Calculated properties

Calculations on a tungsten-site vacancy in Al-W compound Al5W (P6322) with RPBE + dilute-defect thermodynamics with r2SCAN vibrations (remark: the same calculation in r2SCAN missed its lab check on diffusion in compounds) yield a log10 of the equilibrium concentration per lattice site at 400 °C (stoichiometric crystal) of -13.3, a log10 of the equilibrium concentration per lattice site at 400 °C (0.2 at.% excess Al) of -7.6 and a log10 of the equilibrium concentration per lattice site at 400 °C (0.2 at.% excess W) of -20.3.
With ωB97M-V/SMD//B3LYP-D4, we obtain for the first intermediate of Si–O bond scission in Si(OSiH3)2F-OSiH3 (SiO2 cluster model) by H2SO4 in water (3 further explicit waters, etchant at 1 mol/L, its parts already together, associative path; at this point: adduct) a Si-O Wiberg bond order (bond to the leaving group) of 0.69, an intrinsic atomic orbital charge on the central Si of 1.90 e and an intrinsic atomic orbital charge on the leaving O of -1.00 e.
Calculations on an In atom (bonded to 7 O; 3.96 Å from the defect) at an O vacancy holding two H (charge 0; as two H on metals; the missing O was bonded to 2 In and 2 Zn; nearest metals Zn at 1.9 Å, In at 2.2 Å, Zn at 2.5 Å, In at 2.5 Å and Zn at 3.0 Å) in amorphous In-Ga-Zn oxide (In:Ga:Zn = 3:1:1) with HSE06 on r2SCAN geometries (remark: such values missed their lab check, which had only other elements; a learned potential made the glass; the sign means little, as η is near 1) yield a quadrupole coupling C_Q of ¹¹⁵In of 155 MHz.
With transition-state theory on ωB97M-V//r2SCAN+rVV10, we obtain for the reaction Mo(NtBu)2(NMe2)* + H2 → MoH(NtBu)(NHtBu)(NMe2)* on amorphous Si3N4 with 4.3 NH2 and 4.3 NH per nm², carrying the product of N-H* + Mo(NtBu)2(NMe2)2 → N-Mo(NtBu)2(NMe2)* + HNMe2 (2.33 nm² surface unit cell, gas-phase pressure of 10 Pa) (remark: not checked against measurements; its edge-sharing tetrahedra may be unusually reactive; one patch of a glass that a learned potential made; the slab has a lower form; with estimated vibrations) a log10 of the rate constant of the reaction from the adsorbed state in s⁻¹ (250 °C) of -2.9.
With PBE0-D3(BJ)//ωB97X-D3(BJ), we obtain for the gas-phase dissociative ionization e⁻ + MnOCl → MnCl + O⁺ + 2 e⁻ (remark: not checked against measurements) a thermochemical threshold energy at 0 K of 17.77 eV.
With ωB97X-D3(BJ), we obtain for the transition structure for CrO(CH3O)(OH)Cl2 formation by gas-phase addition of CH3OH to CrO2Cl2 (on the singlet surface) a H-O distance (breaking bond) of 1.30 Å, a H-O Mayer bond order (breaking bond) of 0.31, a Cr-O distance (forming bond) of 1.99 Å, a Cr-O Mayer bond order (forming bond) of 0.71, a H-O distance (forming bond) of 1.12 Å and a H-O Mayer bond order (forming bond) of 0.59.
Calculations on a C atom (bonded to 2 O, and to O of the surface) of intact adsorbed CO2 on clean (100) surface of MgO (surface coverage 0.71 nm⁻²) with r2SCAN ΔSCF on r2SCAN+rVV10 geometries (remark: not checked against measurements) yield an initial-state part of the C 1s shift (relative to C bonded to 2 O in gaseous CO2) of -1.32 eV.
Calculations on a Zn atom (neighbours O at 1.94, 1.95, 1.97 and 2.06 Å; nearest metal In at 3.06 Å; 2.56 Å from the defect) at an O vacancy holding one H (charge 0; as H on metal; the missing O was bonded to 2 In, 1 Ga and 1 Zn; nearest metals In at 1.7 Å, In at 1.8 Å, Ga at 2.5 Å, Zn at 2.6 Å and Zn at 3.2 Å) in amorphous In-Ga-Zn-O (In:Ga:Zn = 2:1:3) with HSE06 on r2SCAN geometries (remark: a learned potential made the glass; this form is never the stable one in HSE06) yield a net s spin on the atom (in its PAW sphere) of -0.002 electrons, a net p spin on the atom (in its PAW sphere) of -0.002 electrons and a net d spin on the atom (in its PAW sphere) of 0.003 electrons.
With r²SCAN, we obtain for a C dangling bond (backed by three Si) near the interface of SiO2 on the polar faces of 4H-SiC (0.8 Å into the 4H-SiC from interface 2, the C face, (000-1), of 4H-SiC against SiO2, total charge 0, reaction: C• + HF → C-F + H) (remark: one path at one site in one model; not checked against measurements) an energy of the initial state relative to the neutral dangling bond alone and HF in the gas of 0.07 eV, an energy of the transition state relative to the neutral dangling bond alone and HF in the gas of 2.78 eV, an energy of the final state relative to the neutral dangling bond alone and HF in the gas of 2.05 eV and a reaction energy from separated reactants to separated products of 2.11 eV.
Calculations on an O atom (bonded to 2 In, 1 Ga and 1 Zn; 2.92 Å from the defect) at an O vacancy holding two H (charge +2; as one H on metal and a hydroxyl; the missing O was bonded to 2 In, 1 Ga and 1 Zn; nearest metals In at 2.0 Å, In at 2.2 Å, Ga at 2.2 Å, Zn at 2.9 Å and Ga at 3.4 Å) in amorphous In-Ga-Zn oxide (In:Ga:Zn = 3:1:2) with LAK on r2SCAN geometries (remark: such values missed their lab check; a learned potential made the glass) yield a quadrupole coupling C_Q of ¹⁷O of 3.31 MHz.
Calculations on Al(CH3)Br* → Al(CH3)* + Br* on the Al-terminated Al3Ta(110) surface with rev-vdW-DF2 (remark: this method missed its lab check; the saddle has no imaginary mode on a rigid slab; the top lies below the separated reactants or products) yield an activation barrier from the adsorbed reactant of 0.38 eV.
With r2SCAN + a Boltzmann size-effect model, we obtain for the Nb-Pd compound NbPd2 (Immm) (single-crystalline, (111) top surface, in-plane current with I ⟂ [1-10], specularity parameter p = 0 at all surfaces) (remark: not checked against measurements; its bulk resistivity comes from a calculation that missed its lab check) a square-wire resistivity at 295 K (5 nm wide) of 53.1 μΩ cm, a square-wire resistivity at 295 K (10 nm wide) of 36.2 μΩ cm and a square-wire resistivity at 295 K (20 nm wide) of 27.7 μΩ cm.
With ωB97M-V//r2SCAN+rVV10, we obtain for the ligand transfer F* + AlCl3 → Cl* + AlFCl2, which hands Cl to a top Si atom (originally bonded to 3 O and 1 F) on α-cristobalite SiO2(101) with 4.9 F per nm² (1.63 nm² cell) (remark: not checked against measurements) an adsorption energy before reaction (negative if bound) of -0.71 eV, a reaction energy (from the separated reactants to the separated products) of 0.28 eV, a reaction energy (from the separated reactants to the adsorbed products, before desorption) of -0.52 eV and a desorption energy of the gaseous product of 0.80 eV.
With r2SCAN+rVV10, we obtain for a surface Mo atom (bonded to O and 10 Mo, and to O and Mo of the adsorbate; 1.3 Å below the adsorbate-free surface's top heavy atom) beside intact adsorbed MoO2Cl2 on Mo(110), with half a layer of O in threefold hollows (2×1) (coverage 0.89 per nm²) (remark: partly dissociated, with a bond stretched by over 18%) a bond length Mo-O of 2.13 Å, a shortest bond length Mo-Mo of 2.60 Å, a longest bond length Mo-Mo of 3.17 Å, a bond length Mo-O (to the adsorbate) of 2.04 Å and a bond length Mo-Mo (to the adsorbate) of 2.63 Å.
Calculations on the reaction Cu(hfac)(cod)* → Cu(cod)* + hfac* on Cu(111) (cod: 1,5-cyclooctadiene, hfac: hexafluoroacetylacetonate) with harmonic transition-state theory on rev-vdW-DF2 (remark: this method missed its lab check on barriers; a lower minimum than the products' lies just after the saddle; no saddle was found on the path) yield a log10 of the backward rate constant in s⁻¹ (300 °C, per site at unit coverages) of 11.2.
With HSE, we obtain for a gallium-site vacancy neighboring tin substituting for gallium in monoclinic Ga2O3 (lowest-energy structure taken separately for each charge) (remark: not checked against measurements) a lowest principal value of the elastic dipole (positive if it expands the crystal) (charge -2, Fermi level at the valence band top) of -1.2 eV, a middle principal value of the elastic dipole (positive if it expands the crystal) (charge -2, Fermi level at the valence band top) of 9.3 eV and a highest principal value of the elastic dipole (positive if it expands the crystal) (charge -2, Fermi level at the valence band top) of 17.4 eV.